Computed values

At the PBE0-D3(BJ) level, the gas-phase reaction CH3C(CH2)OH → CH3C(CH2)O + H shows a reaction enthalpy at 298 K of 339.2 kJ/mol and a reaction entropy at 298 K and 1 bar of 125 J/(mol K).

According to RPBE//PBE0-D3(BJ), the gas-phase reaction F2 → 2 F (remark: not checked against measurements) has a reaction enthalpy at 298 K of 180.6 kJ/mol.

At the ωB97M-V//ωB97X-D3(BJ) level, the gas-phase protolysis SiCl4 + HCOOH → SiCl3OCHO + HCl shows a reaction enthalpy at 298 K of 1.3 kJ/mol, a Gibbs energy of reaction at 100 °C and 1 bar of 3.4 kJ/mol, a Gibbs energy of reaction at 200 °C and 1 bar of 4.2 kJ/mol, a Gibbs energy of reaction at 300 °C and 1 bar of 4.9 kJ/mol and a Gibbs energy of reaction at 400 °C and 1 bar of 5.5 kJ/mol.

According to optB88-vdW//PBE0-D3(BJ), the gas-phase reaction Hf(CH3)2Cp2 → Hf(cyclo[CCHCHCHCH])(CH3)Cp + CH4 (remark: not checked against measurements) has a reaction enthalpy at 298 K of 211.7 kJ/mol.